DFT results

Within PBEsol, the neutral point defect N_i in triclinic BaAu11Zn in P-1 (26 atoms/cell) is found to have a density of states within about 0.4 eV of the Fermi level of 0.296 states/eV per atom. The point defect Mn_Rh in CsCl-type RhIn (1 out of 16) was studied in HSE06, where its density of states within about 0.4 eV of the Fermi level equals 0.269 states/eV per atom. The neutral point defect In_Pd in tetragonal HfPd4In3 in I4/mmm (32 atoms/cell) was studied in PBEsol, where its density of states within about 0.4 eV of the Fermi level equals 0.349 states/eV per atom. The point defect Ag_Pd (site 2 of 2) in monoclinic YPd4P2 in C2/m (1 out of 16) was studied in PBEsol, where its density of states within about 0.4 eV of the Fermi level equals 0.405 states/eV per atom. The point defect C_N in tetragonal LaIrSiN in P4/nmm (1 out of 8) was studied in HSE06, where its density of states within about 0.4 eV of the Fermi level equals 0.222 states/eV per atom. A neutral Al vacancy (site 1 of 3) in TiRu6Al5 in I4/mmm (24-atom cell) was studied in r²SCAN, where its density of states within about 0.4 eV of the Fermi level equals 0.817 states/eV per atom. Within OFR2, the point defect Sn_Si in tetragonal LaPd2Al4Si in P4/nmm (1 out of 4) is found to have a density of states within about 0.4 eV of the Fermi level of 0.359 states/eV per atom. Within PBEsol, the neutral point defect Va_Ti (site 1 of 3) in rhombohedral Ti5Al2N3 in R-3m (40 atoms/cell) is found to have a density of states within about 0.4 eV of the Fermi level of 0.442 states/eV per atom. Within r²SCAN, the neutral point defect Si_Te (next to 2 Cu and 2 Si) in monoclinic Cu2SiTe3 in Cm (30 atoms/cell) is found to have a density of states within about 0.4 eV of the Fermi level of 0.276 states/eV per atom. W4Ir5Zn in P4/mmm was studied in PBEsol, where its density of states within about 0.4 eV of the Fermi level equals 0.473 states/eV per atom. The point defect Ga_Sb (4-fold site) in orthorhombic Sr2Ir4InSb3 in C222 (1 out of 9) was studied in r²SCAN, where its density of states within about 0.4 eV of the Fermi level equals 0.526 states/eV per atom. Within r²SCAN, the point defect Fe_Mg in cubic Ba2MgRuO6 in Fm-3m (1 out of 4) (remark: not the ground state) is found to have a density of states within about 0.4 eV of the Fermi level of 0.316 states/eV per atom, a spin polarisation near the Fermi level of 93.35 %, a net spin moment of the cell of 14 μB and a largest spin moment on one atom of 3.992 μB. The neutral point defect Va_Si (site 1 of 2) in tetragonal BaSrMg2Si2 in P4mm (24 atoms/cell) was studied in r²SCAN, where its density of states within about 0.4 eV of the Fermi level equals 0.342 states/eV per atom. The neutral point defect Va_Te (next to 3 Cr) in rhombohedral InCr3VTe8 in R3m (26 atoms/cell) was studied in PBEsol, where its density of states within about 0.4 eV of the Fermi level equals 0.385 states/eV per atom, its spin polarisation near the Fermi level equals 72.29 %, its net spin moment of the cell equals 21.69 μB and its largest spin moment on one atom equals 3.274 μB. Within r²SCAN, orthorhombic LaCoO3 (lanthanum cobalt oxide) in Pnma (remark: doubtful: the average over energy may be far from the value at the Fermi level itself, and can even change the other way) is found to have a density of states within about 0.4 eV of the Fermi level of 0.123 states/eV per atom. S substituting for P in BaIr8P4 in P-1 (1 in 8) was studied in HSE06, where its density of states within about 0.4 eV of the Fermi level equals 0.278 states/eV per atom. Within HSEsol, hexagonal LaCo3CuC in P6/mmm is found to have a density of states within about 0.4 eV of the Fermi level of 0.329 states/eV per atom. Within HSE06, the neutral point defect Va_Si in hexagonal TiPtSi in P6_3mc (36 atoms/cell) is found to have a density of states within about 0.4 eV of the Fermi level of 0.254 states/eV per atom. The neutral point defect Zr_Hf in tetragonal HfZr2CrN4 in I-4m2 (32 atoms/cell) was studied in HSE06, where its density of states within about 0.4 eV of the Fermi level equals 0.236 states/eV per atom, its spin polarisation near the Fermi level equals 18.30 %, its net spin moment of the cell equals 12.7 μB and its largest spin moment on one atom equals 3.074 μB. A neutral Sc vacancy in ScTiSnN in P-3m1 (32-atom cell) was studied in PBEsol, where its density of states within about 0.4 eV of the Fermi level equals 0.548 states/eV per atom. The point defect W_Ti (next to 6 C) in trigonal Ti8In2C3N3 in P-3m1 (12.5% W doping) was studied in WC, where its density of states within about 0.4 eV of the Fermi level equals 0.405 states/eV per atom. Within PBEsol+U, the point defect Ga_Sn in orthorhombic MnSn2SbO8 in Cmmm (1 out of 4) is found to have a density of states within about 0.4 eV of the Fermi level of 0.037 states/eV per atom, a spin polarisation near the Fermi level of 97.46 %, a net spin moment of the cell of 7 μB and a largest spin moment on one atom of 3.831 μB. Within HSE06, the neutral point defect Ru_Rh in trigonal Ru2Rh in P-3m1 (54 atoms/cell) is found to have a density of states within about 0.4 eV of the Fermi level of 0.793 states/eV per atom. The neutral point defect Al_Ti in tetragonal TiRu3Al2 in P4/mmm (24 atoms/cell) was studied in HSE06, where its density of states within about 0.4 eV of the Fermi level equals 0.476 states/eV per atom. The neutral point defect Va_N (site 1 of 4) in monoclinic Zr3Nb2CN4 in Cm (30 atoms/cell) was studied in PBEsol, where its density of states within about 0.4 eV of the Fermi level equals 0.356 states/eV per atom. triclinic W4Ru6NiPt in P1 was studied in r²SCAN, where its density of states within about 0.4 eV of the Fermi level equals 0.956 states/eV per atom and its energy of mixing from W2Ru3Ni and W2Ru3Pt in the Cm structure equals -1.188 meV/atom. Within PBEsol, the neutral point defect Ag_Ga in tetragonal Pt2AgGa in P4/mmm (32 atoms/cell) is found to have a density of states within about 0.4 eV of the Fermi level of 0.268 states/eV per atom. The neutral point defect Va_Rh in tetragonal YRhBi2 in P4/nmm (32 atoms/cell) was studied in r²SCAN+SOC, where its density of states within about 0.4 eV of the Fermi level equals 0.610 states/eV per atom. Within PBEsol, the point defect Nb_Cu in triclinic copper(II) tungstate (1 out of 4) (remark: not the ground state) is found to have a density of states within about 0.4 eV of the Fermi level of 0.308 states/eV per atom, a net spin moment of the cell of 0.000 μB and a largest spin moment on one atom of 0.000 μB. Within r²SCAN, Mg12In3Ga in P4/mmm is found to have a density of states within about 0.4 eV of the Fermi level of 0.380 states/eV per atom. The point defect Zr_Ti in hexagonal Ti2Si3 in P6_3/mmc (1 out of 16) was studied in vdW-DF-C09, where its density of states within about 0.4 eV of the Fermi level equals 0.547 states/eV per atom. Within r²SCAN, the point defect W_Co in B2 cobalt monosilicide (3.7% W doping) is found to have a density of states within about 0.4 eV of the Fermi level of 0.362 states/eV per atom, a spin polarisation near the Fermi level of -39.53 %, a net spin moment of the cell of 23.23 μB and a largest spin moment on one atom of 0.974 μB.